Computed values

Within r2SCAN, La5Al2As (I4/mcm) is found to have an elastic constant (C11) of 88.4 GPa, an elastic constant (C12) of 23.7 GPa, an elastic constant (C13) of 38.4 GPa, an elastic constant (C33) of 63.7 GPa, an elastic constant (C44) of 27.3 GPa and an elastic constant (C66) of 28.0 GPa.
orthorhombic YAuOS (P222_1, #17) was studied in r2SCAN, where its elastic constant (C11) equals 111 GPa, its elastic constant (C12) equals 43.1 GPa, its elastic constant (C13) equals 35.2 GPa, its elastic constant (C22) equals 191 GPa, its elastic constant (C23) equals 42.9 GPa and its elastic constant (C33) equals 111 GPa.
Within r2SCAN+rVV10, triclinic C14H14N2S3 (P-1, #2) is found to have an elastic constant (C44) of 4.7 GPa, an elastic constant (C55) of 3.9 GPa, an elastic constant (C66) of 5.8 GPa, an elastic constant (C14) of 2.9 GPa, an elastic constant (C15) of 0.9 GPa and an elastic constant (C16) of -1.6 GPa.
Within r2SCAN, tetragonal MgAg2Sn (P4/mmm, #123) is found to have an elastic constant (C11) of 75.2 GPa, an elastic constant (C12) of 65.9 GPa, an elastic constant (C13) of 68.5 GPa, an elastic constant (C33) of 101 GPa, an elastic constant (C44) of 38.7 GPa and an elastic constant (C66) of 14.8 GPa.